Simulation summary

Formula  Symmetry  Case  Method  Result
trigonal ordered Mg0.2Zn0.8Te  P3m1, trigonal  gap: HSE06, wavelength: 589, thickness: 500  r2SCAN  calculated Kane energy parameter of the lowest vertical band-to-band transition 5.74 eV
orthorhombic ScSbTe3  Pnma, orthorhombic  -  r2SCAN  calculated Kane energy parameter of the lowest vertical band-to-band transition 0.32 eV
monoclinic AlGaCu2Se2S2  C2, monoclinic  -  r2SCAN  calculated Kane energy parameter of the lowest vertical band-to-band transition 1.56 eV
orthorhombic CdP2  Pna21, orthorhombic  -  r2SCAN  calculated Kane energy parameter of the lowest vertical band-to-band transition 0.09 eV
tetragonal CuGd2O4  I4/mmm, tetragonal  -  r2SCAN+U  calculated Kane energy parameter of the lowest vertical band-to-band transition 0.01 eV; calculated energy of the absorption threshold above the fundamental gap 0.88 eV; optical anisotropy Δn (589 nm) 0.187; n(589 nm) 2.21
monoclinic BiO2  C2/c, monoclinic  -  r2SCAN  calculated Kane energy parameter of the lowest vertical band-to-band transition 0.06 eV
tetragonal ordered ZnSe0.2S0.8  I-4, tetragonal  -  r2SCAN  calculated Kane energy parameter of the lowest vertical band-to-band transition 11.54 eV
tetragonal CdHg2MgTe4  I-42m, tetragonal  -  r2SCAN+rVV10  calculated Kane energy parameter of the lowest vertical band-to-band transition 7.02 eV
tetragonal GaBe2CuSe4  I-4, tetragonal  -  r2SCAN  calculated Kane energy parameter of the lowest vertical band-to-band transition 2.03 eV
triclinic Ga4Sr3O9  P-1, triclinic  gap: HSE06, wavelength: 589, thickness: 500  r2SCAN  calculated Kane energy parameter of the lowest vertical band-to-band transition 1.25 eV
monoclinic NpCuS2  P21/c, monoclinic  -  r2SCAN  calculated Kane energy parameter of the lowest vertical band-to-band transition 0.12 eV
BaGa2As2  P21/c  -  r2SCAN  calculated Kane energy parameter of the lowest vertical band-to-band transition 0.26 eV
Ba2SrSb2  P21/c  -  r2SCAN+rVV10  calculated Kane energy parameter of the lowest vertical band-to-band transition 0.91 eV
cubic AlSb  -  -  r2SCAN  calculated Kane energy parameter of the lowest vertical band-to-band transition 17.56 eV
triclinic Zr3Y4O12  P-1, triclinic  gap: HSE06, wavelength: 589, thickness: 500  r2SCAN  calculated Kane energy parameter of the lowest vertical band-to-band transition 0.08 eV
orthorhombic Ag6BaO4  Pnna, orthorhombic  -  r2SCAN  calculated Kane energy parameter of the lowest vertical band-to-band transition 0.00 eV